1. Al2Ca (space group Fd-3m), stoichiometric composition: r2SCAN + transition-state theory with r2SCAN vibrations (remark: this method missed its lab check on diffusion in compounds; a lower path may exist) activation energy for net-transport (not tracer) diffusion of Al at 300 °C 2.21 eV, log10 of the mass-transport (non-tracer) diffusion coefficient of Al in cm²/s at 100 °C -30.5, log10 of the mass-transport (non-tracer) diffusion coefficient of Al in cm²/s at 300 °C -20.1, log10 of the mass-transport (non-tracer) diffusion coefficient of Al in cm²/s at 400 °C -17.2, D0 of Al for net transport (not tracer diffusion) 0.2 cm²/s, activation volume for net-transport (non-tracer) diffusion of Al 0.81 atomic volumes
2. tantalum trialuminide (space group I4/mmm), stoichiometric, D0_22 structure: PBEsol + transition-state theory with r2SCAN vibrations (remark: the same calculation in r2SCAN missed its lab check on diffusion in compounds; a lower path may exist) Ea(Al, ∥ c, 300 °C) for net transport, non-tracer 2.86 eV, log10 D_Al (cm²/s) at 100 °C, ∥ c, net transport, not tracer -39.7, log10 D_Al (cm²/s) at 300 °C, ∥ c, net transport, not tracer -26.2, log10 D_Al (cm²/s) at 400 °C, ∥ c, net transport, not tracer -22.5
3. Cu3Al (space group Pmmn), 0.2 at.% excess Cu, with the a axis shorter than b: r2SCAN + transition-state theory with r2SCAN vibrations (remark: this method missed its lab check on diffusion in compounds; leaves out a mechanism that could be faster; a lower path may exist) -d ln D/d(1/kBT) at 300 °C, D being the net-transport (not tracer) diffusivity of Al along b 2.45 eV, log₁₀(Db / cm² s⁻¹) for net Al transport at 100 °C (non-tracer) -31.6, log₁₀(Db / cm² s⁻¹) for net Al transport at 300 °C (non-tracer) -21.3, log₁₀(Db / cm² s⁻¹) for net Al transport at 400 °C (non-tracer) -18.1, pre-exponential factor of the net-transport (non-tracer) diffusion coefficient of Al along the b axis 2 cm²/s, b-axis diffusion activation volume of Al for net transport, not tracer diffusion 0.94 atomic volumes
4. Al2Lu (space group Fd-3m), Al excess of 0.2 at.%: r2SCAN + transition-state theory with r2SCAN vibrations (remark: this method missed its lab check on diffusion in compounds; a lower path may exist) activation energy for net-transport (not tracer) diffusion of Al at 300 °C 2.32 eV, log10 of the mass-transport (non-tracer) diffusion coefficient of Al in cm²/s at 100 °C -36.6, log10 of the mass-transport (non-tracer) diffusion coefficient of Al in cm²/s at 300 °C -25.8, log10 of the mass-transport (non-tracer) diffusion coefficient of Al in cm²/s at 400 °C -22.7, D0 of Al for net transport (not tracer diffusion) 3e-06 cm²/s, activation volume for net-transport (non-tracer) diffusion of Al 1.14 atomic volumes
5. CuAl (space group C2/m), stoichiometric composition, β = 125°: PBEsol + transition-state theory with r2SCAN vibrations (remark: the same calculation in r2SCAN missed its lab check on diffusion in compounds; leaves out a mechanism that could be faster; a lower path may exist) -d ln D/d(1/kBT) at 300 °C, D being the net-transport (not tracer) diffusivity of Al along b 1.76 eV, log₁₀(Db / cm² s⁻¹) for net Al transport at 100 °C (non-tracer) -24.8, log₁₀(Db / cm² s⁻¹) for net Al transport at 300 °C (non-tracer) -16.5, log₁₀(Db / cm² s⁻¹) for net Al transport at 400 °C (non-tracer) -14.2
6. Pd2Al3 (space group P-3m1), stoichiometric composition: PBEsol + transition-state theory with r2SCAN vibrations (remark: the same calculation in r2SCAN missed its lab check on diffusion in compounds; a lower path may exist) Ea(Al, ⊥ c, 300 °C) for net transport, non-tracer 1.34 eV, log10 of the mass-transport (not tracer) diffusion coefficient of Al in cm²/s at 100 °C in the basal plane -18.8, log10 of the mass-transport (not tracer) diffusion coefficient of Al in cm²/s at 300 °C in the basal plane -12.5, log10 of the mass-transport (not tracer) diffusion coefficient of Al in cm²/s at 400 °C in the basal plane -10.8
7. ZrAl (space group Cmcm), Al excess of 0.2 at.%: RPBE + transition-state theory with r2SCAN vibrations (remark: the same calculation in r2SCAN missed its lab check on diffusion in compounds; a lower path may exist) Ea(Al, ∥ c, 300 °C) for net transport, non-tracer 3.18 eV, log10 D_Al (cm²/s) at 100 °C, ∥ c, net transport, not tracer -44.4, log10 D_Al (cm²/s) at 300 °C, ∥ c, net transport, not tracer -29.5, log10 D_Al (cm²/s) at 400 °C, ∥ c, net transport, not tracer -25.4
8. Ru2Al3 (space group I4/mmm), Ru excess of 0.2 at.%: PBEsol + transition-state theory with r2SCAN vibrations (remark: the same calculation in r2SCAN missed its lab check on diffusion in compounds; a lower path may exist; uses lower magnetic states in which it wasn't relaxed) Ea(Al, ∥ c, 300 °C) for net transport, non-tracer 3.50 eV, log10 D_Al (cm²/s) at 100 °C, ∥ c, net transport, not tracer -48.3, log10 D_Al (cm²/s) at 300 °C, ∥ c, net transport, not tracer -31.8, log10 D_Al (cm²/s) at 400 °C, ∥ c, net transport, not tracer -27.2
9. RhAl (space group Pm-3m), 0.2 at.% excess Al: r2SCAN + transition-state theory with r2SCAN vibrations (remark: this method missed its lab check on diffusion in compounds; a lower path may exist) activation energy for net-transport (not tracer) diffusion of Al at 300 °C 3.89 eV, log10 of the mass-transport (non-tracer) diffusion coefficient of Al in cm²/s at 100 °C -54.0, log10 of the mass-transport (non-tracer) diffusion coefficient of Al in cm²/s at 300 °C -35.6, log10 of the mass-transport (non-tracer) diffusion coefficient of Al in cm²/s at 400 °C -30.5, D0 of Al for net transport (not tracer diffusion) 0.04 cm²/s, activation volume for net-transport (non-tracer) diffusion of Al 1.71 atomic volumes
10. Os2Al3 (space group I4/mmm), stoichiometric composition: PBEsol + transition-state theory with r2SCAN vibrations (remark: the same calculation in r2SCAN missed its lab check on diffusion in compounds; uses lower magnetic states in which it wasn't relaxed; a lower path may exist) Ea(Al, ⊥ c, 300 °C) for net transport, non-tracer 3.26 eV, log10 of the mass-transport (not tracer) diffusion coefficient of Al in cm²/s at 100 °C in the basal plane -45.4, log10 of the mass-transport (not tracer) diffusion coefficient of Al in cm²/s at 300 °C in the basal plane -30.0, log10 of the mass-transport (not tracer) diffusion coefficient of Al in cm²/s at 400 °C in the basal plane -25.7
11. PtAl2 (space group Fm-3m), 0.2 at.% excess Al: RPBE + transition-state theory with r2SCAN vibrations (remark: the same calculation in r2SCAN missed its lab check on diffusion in compounds; a lower path may exist) activation energy for net-transport (not tracer) diffusion of Al at 300 °C 1.35 eV, log10 of the mass-transport (non-tracer) diffusion coefficient of Al in cm²/s at 100 °C -20.4, log10 of the mass-transport (non-tracer) diffusion coefficient of Al in cm²/s at 300 °C -14.0, log10 of the mass-transport (non-tracer) diffusion coefficient of Al in cm²/s at 400 °C -12.2
12. Zr4Al3 (space group P6/mmm), Al excess of 0.2 at.%: PBEsol + transition-state theory with r2SCAN vibrations (remark: the same calculation in r2SCAN missed its lab check on diffusion in compounds; leaves out a mechanism that could be faster; a lower path may exist) Ea(Al, ∥ c, 300 °C) for net transport, non-tracer 4.26 eV, log10 D_Al (cm²/s) at 100 °C, ∥ c, net transport, not tracer -57.7, log10 D_Al (cm²/s) at 300 °C, ∥ c, net transport, not tracer -37.7, log10 D_Al (cm²/s) at 400 °C, ∥ c, net transport, not tracer -32.1
13. titanium trialuminide (space group I4/mmm), D0_22 structure, 0.2 at.% excess Ti: PBEsol + transition-state theory with r2SCAN vibrations (remark: the same calculation in r2SCAN missed its lab check on diffusion in compounds; a lower path may exist) Ea(Al, ∥ c, 300 °C) for net transport, non-tracer 3.22 eV, log10 D_Al (cm²/s) at 100 °C, ∥ c, net transport, not tracer -44.6, log10 D_Al (cm²/s) at 300 °C, ∥ c, net transport, not tracer -29.4, log10 D_Al (cm²/s) at 400 °C, ∥ c, net transport, not tracer -25.2
14. copper dialuminide (space group I4/mcm), Cu excess of 0.2 at.%: PBEsol + transition-state theory with r2SCAN vibrations (remark: the same calculation in r2SCAN missed its lab check on diffusion in compounds; a lower path may exist) Ea(Al, ⊥ c, 300 °C) for net transport, non-tracer 1.66 eV, log10 of the mass-transport (not tracer) diffusion coefficient of Al in cm²/s at 100 °C in the basal plane -25.0, log10 of the mass-transport (not tracer) diffusion coefficient of Al in cm²/s at 300 °C in the basal plane -17.2, log10 of the mass-transport (not tracer) diffusion coefficient of Al in cm²/s at 400 °C in the basal plane -15.0
15. nickel monoaluminide (space group Pm-3m), stoichiometric composition: PBEsol + transition-state theory with r2SCAN vibrations (remark: the same calculation in r2SCAN missed its lab check on diffusion in compounds; a lower path may exist) activation energy for net-transport (not tracer) diffusion of Al at 300 °C 3.25 eV, log10 of the mass-transport (non-tracer) diffusion coefficient of Al in cm²/s at 100 °C -44.7, log10 of the mass-transport (non-tracer) diffusion coefficient of Al in cm²/s at 300 °C -29.4, log10 of the mass-transport (non-tracer) diffusion coefficient of Al in cm²/s at 400 °C -25.1
16. HfAl (space group Cmcm), Al excess of 0.2 at.%: r2SCAN + transition-state theory with r2SCAN vibrations (remark: this method missed its lab check on diffusion in compounds; a lower path may exist) local Arrhenius slope at 300 °C, as an activation energy, of the net-transport (not tracer) diffusivity of Al in the a direction 2.92 eV, base-10 logarithm of the net-transport diffusion coefficient of aluminum along [100], as distinct from its tracer value, in cm²/s at 100 °C -41.6, base-10 logarithm of the net-transport diffusion coefficient of aluminum along [100], as distinct from its tracer value, in cm²/s at 300 °C -27.8, base-10 logarithm of the net-transport diffusion coefficient of aluminum along [100], as distinct from its tracer value, in cm²/s at 400 °C -24.0, D0 of Al along the a axis for net transport (not tracer diffusion) 0.008 cm²/s, activation volume of the non-tracer, net-transport diffusivity of Al in the [100] direction 0.11 atomic volumes